At the HSE12 level, a (100)-oriented surface of Al3As2P (I-4m2, #119) (4.0 Å film) shows a calculated energy gap of 2.92 eV.
According to HSE06, Ag8Cu (R-3) has a calculated energy gap of 0.00 eV.